Computed values

crystal; functional; remark; result
glassy Ta0.88Ti0.12O2.44; r²SCAN with HSE06's shift; a learned potential made the glass; "calculated optical band gap Eg from the Tauc plot 4.44 eV; n(633 nm) 2.167"
melt-quenched amorphous Co0.66B0.24P0.1; r2SCAN; a learned potential made the glass; "density (d) 7.805 g/cm^3; mean number of nearest neighbours 11.6; mean bond distance 2.360 Å; ΔE_form -0.0780 eV per atom"
amorphous As22In17S37Se24; r²SCAN with HSE06's shift; a learned potential made the glass; n(1550 nm) 2.639
glassy silicon magnesium oxynitride (Mg/(Si+Mg) = 0.13, N/(N+O) = 0.58); r²SCAN with HSE06's shift; a learned potential made the glass; "calculated optical band gap Eg from the Tauc plot 5.02 eV; n(633 nm) 1.814"